DFT results

According to scalar-relativistic ωB97M-V, the Li–Ni pair (neutral atoms, isolated) (state: lowest found, energy reference: free atoms) (remark: not checked against measurements) has a pair potential V(r) at r = 0.3 Å of 713.8 eV, a pair potential V(r) at r = 0.35 Å of 480.7 eV, a pair potential V(r) at r = 0.4 Å of 336.9 eV, a pair potential V(r) at r = 0.45 Å of 244.1 eV, a pair potential V(r) at r = 0.5 Å of 181.2 eV and a pair potential V(r) at r = 0.6 Å of 103.3 eV.
At the scalar-relativistic PBE0 level, the Ru–Os pair (neutral atoms, isolated) (state: lowest found, energy reference: free atoms) (remark: not checked against measurements; lacks spin-orbit coupling, which matters here) shows a pair potential V(r) at r = 1.1 Å of 138.7 eV, a pair potential V(r) at r = 1.2 Å of 81.86 eV, a pair potential V(r) at r = 1.3 Å of 47.06 eV, a pair potential V(r) at r = 1.4 Å of 25.90 eV, a pair potential V(r) at r = 1.5 Å of 13.21 eV and a pair potential V(r) at r = 1.6 Å of 5.692 eV.
According to scalar-relativistic Hartree-Fock, the N–Zn pair (neutral atoms, isolated) (state: lowest found, energy reference: free atoms) (remark: not checked against measurements) has a pair potential V(r) at r = 0.4 Å of 843.8 eV, a pair potential V(r) at r = 0.45 Å of 589.4 eV, a pair potential V(r) at r = 0.5 Å of 418.9 eV, a pair potential V(r) at r = 0.6 Å of 225.2 eV, a pair potential V(r) at r = 0.7 Å of 130.7 eV and a pair potential V(r) at r = 0.8 Å of 79.97 eV.
At the scalar-relativistic r2SCAN level, the B–Pd pair (neutral atoms, isolated) (state: lowest found, energy reference: free atoms) (remark: not checked against measurements) shows a pair potential V(r) at r = 0.9 Å of 50.96 eV, a pair potential V(r) at r = 1 Å of 27.62 eV, a pair potential V(r) at r = 1.1 Å of 14.12 eV, a pair potential V(r) at r = 1.2 Å of 6.148 eV, a pair potential V(r) at r = 1.3 Å of 1.380 eV and a pair potential V(r) at r = 1.4 Å of -1.459 eV.